Computed values

## Pd2ZrIn (space group Fm-3m)
r²SCAN results
formation energy: -0.75 eV/atom

## monoclinic K2CeSb2S6 (space group C2/m, #12)
r²SCAN+rVV10 results
formation energy: -1.14 eV/atom

## rhombohedral LaFe2Si (space group R3m, #160)
r²SCAN results
formation energy: -0.26 eV/atom

## La8Si5As (space group I-4)
r²SCAN results
formation energy: -0.90 eV/atom

## Zr2IrGa2 (space group P4/mbm)
r²SCAN results
formation energy: -0.81 eV/atom

## Cs2CeSnS4 (space group P2/m)
r²SCAN+rVV10 results
formation energy: -1.49 eV/atom

## tetragonal Mn3CoRh12 (space group P4/mmm, #123)
r²SCAN results
formation energy: -0.16 eV/atom

## triclinic C24H30N8O6S2 (space group P-1, #2)
r²SCAN+rVV10 results
formation energy: -0.24 eV/atom

## monoclinic Mo2Pd3Pt4 (space group C2/m, #12)
r²SCAN results
formation energy: -0.24 eV/atom

## orthorhombic La2AgAlS5 (space group Cmc21, #36)
r²SCAN results
formation energy: -1.76 eV/atom

## monoclinic MgIrSn3 (space group C2/m, #12)
r²SCAN results
formation energy: -0.19 eV/atom

## monoclinic Cu3Zn7 (space group C2/m, #12)
r²SCAN results
formation energy: -0.06 eV/atom

## rhombohedral Sc4AgZnGa2 (space group R-3m, #166)
r²SCAN results
formation energy: -0.52 eV/atom

## monoclinic Ca3Co2O6 (space group C2/c, #15)
r²SCAN+U results
formation energy: -2.35 eV/atom

## tetragonal MnPt6Cu (space group P4/mmm, #123)
r²SCAN results
formation energy: -0.33 eV/atom

## rhombohedral SrSi(BO3)2 (space group R-3, #148)
r²SCAN results
formation energy: -2.89 eV/atom

## orthorhombic Pt2Cu3Zn3 (space group Pmmm, #47)
r²SCAN results
formation energy: -0.36 eV/atom

## PuB12 (space group Fm-3m)
r²SCAN results
formation energy: -0.28 eV/atom

## hexagonal La3Mg3PdIn2 (space group P-62m, #189)
r²SCAN results
formation energy: -0.55 eV/atom

## tetragonal La2Pd3GaAs4 (space group P-4m2, #115)
r²SCAN results
formation energy: -0.90 eV/atom

## C14H11ClO2 (space group P-1)
r²SCAN+rVV10 results
formation energy: -0.16 eV/atom

## monoclinic Cs4Pu3Si4O17 (space group C2/m, #12)
r²SCAN results
formation energy: -2.93 eV/atom

## orthorhombic W2MoNiB3 (space group Cmcm, #63)
r²SCAN results
formation energy: -0.47 eV/atom

## orthorhombic Sc6Cu5Ge (space group Immm, #71)
r²SCAN results
formation energy: -0.37 eV/atom

## tetragonal Y2Rh3IrSi4 (space group P-4m2, #115)
r²SCAN results
formation energy: -1.19 eV/atom

## monoclinic Mn2P2S7 (space group C2, #5)
r²SCAN results
formation energy: -0.55 eV/atom

## monoclinic Na2CaIrCl8 (space group P2/m, #10)
r²SCAN+rVV10 results
formation energy: -1.64 eV/atom

## orthorhombic La3PSe6 (space group Cmc21, #36)
r²SCAN+rVV10 results
formation energy: -1.71 eV/atom

## orthorhombic Ba6SnGe2 (space group Immm, #71)
r²SCAN results
formation energy: -0.61 eV/atom

## monoclinic C8H10FNO4 (space group C2, #5)
r²SCAN+rVV10 results
formation energy: -0.53 eV/atom

## orthorhombic Y4Pd3Ge (space group Pmm2, #25)
r²SCAN results
formation energy: -0.93 eV/atom

## rhombohedral Y8SbTe4Se3 (space group R-3m, #166)
r²SCAN+rVV10 results
formation energy: -1.73 eV/atom